HfSSe (P3m1), 2D sheet, thickness of 5 layers
functional: HSE06@PBE
remark: doubtful
conduction band minimum below the vacuum level: 4.81 eV